Calculated properties

formula & system & functional & atomic spin population (Voronoi partitioning) [electrons] & local s-channel spin population (PAW-sphere projection) [electrons] & atomic p spin population ρp (PAW sphere) [electrons] & Nd↑ − Nd↓ in the atom's PAW sphere [electrons] \\
\hline
diamond cubic silicon & nearest-neighbor Pt_Si–C_i pair, charge -1, spin 1/2, about Cs symmetry, nucleus: Si with 4 Si at 2.33 to 2.37 Å, 3.29 Å from the atom with the most spin, mean of 2 alike & HSE06 & 0.040 & 0.006 & 0.016 & 0.001 \\